DFT results

Q: What does r²SCAN+D3(BJ) give for a titanium-on-niobium substitution (TiNb) (next to 8 Nb) in tetragonal Nb₃Ru intermetallic (P4/mmm, no. 123) (sublattice concentration 1/24)?
A: The DOS within ~0.4 eV of EF is 0.601 states/eV per atom.

Task: estimate the HSE result for neutral palladium on the titanium site (PdTi) (site 2 of 3) in tetragonal Ti₅Pd₃ intermetallic (P4/mmm, no. 123) (32-atom supercell).
Answer: DOS within ~0.4 eV of EF 0.723 states/eV per atom